MgMnH6 (P312); PBEsol+SOC (remark: not the ground state); maximum site-projected spin moment 2.946 Bohr magnetons; maximum absolute local orbital moment 0.001 Bohr magnetons
Hf2TaW6 (C2/m, #12); r2SCAN; average volume per atom 17.0 Å3/atom
V5Ir (Cmmm, #65); LDA; power reflection coefficient at 589 nm 61.06 %; refractive index n (λ = 589 nm) 3.501; extinction coefficient k at 589 nm 3.963; refractive index n (λ = 193 nm) 1.048; extinction coefficient k at 193 nm 2.551
MnIrZn4 (C2/m), +0.5% uniaxial strain along [100]; r2SCAN; longest center-to-vertex distance in the Mn coordination polyhedron 2.786 Å; average lateral strain -0.138 %